Simulation summary

Ni9Zn2Al in P4/mmm
functional: r2SCAN
σ_abs/V for a small spherical nanoparticle in water at λ = 400–700 nm: 18 μm²/μm³
σ_abs/V for a small spherical nanoparticle in water at λ = 700–1350 nm: 3.5 μm²/μm³

Hf6GaAs2 in P-62m
functional: r2SCAN
σ_abs/V for a small spherical nanoparticle in water at λ = 400–700 nm: 16 μm²/μm³
σ_abs/V for a small spherical nanoparticle in water at λ = 700–1350 nm: 3.4 μm²/μm³

A15 Nb3Sn in Pm-3n
functional: r2SCAN
σ_abs/V for a small spherical nanoparticle in water at λ = 400–700 nm: 11 μm²/μm³
σ_abs/V for a small spherical nanoparticle in water at λ = 700–1350 nm: 4.1 μm²/μm³

Y5Au4Ga in P4/mmm
functional: r2SCAN
σ_abs/V for a small spherical nanoparticle in water at λ = 400–700 nm: 25 μm²/μm³
σ_abs/V for a small spherical nanoparticle in water at λ = 700–1350 nm: 7.1 μm²/μm³

Ca4As2N in I4/mmm
functional: r2SCAN
σ_abs/V for a small spherical nanoparticle in water at λ = 400–700 nm: 1.3 μm²/μm³
σ_abs/V for a small spherical nanoparticle in water at λ = 700–1350 nm: 21 μm²/μm³

CaYCu10 in Pmmm
functional: r2SCAN
σ_abs/V for a small spherical nanoparticle in water at λ = 400–700 nm: 27 μm²/μm³
σ_abs/V for a small spherical nanoparticle in water at λ = 700–1350 nm: 3.1 μm²/μm³

4H-BaRhO3
functional: r2SCAN
σ_abs/V for a small spherical nanoparticle in water at λ = 400–700 nm: 7.5 μm²/μm³
σ_abs/V for a small spherical nanoparticle in water at λ = 700–1350 nm: 5.6 μm²/μm³

YRh2Ga2 in I4/mmm
functional: r2SCAN
σ_abs/V for a small spherical nanoparticle in water at λ = 400–700 nm: 22 μm²/μm³
σ_abs/V for a small spherical nanoparticle in water at λ = 700–1350 nm: 6.3 μm²/μm³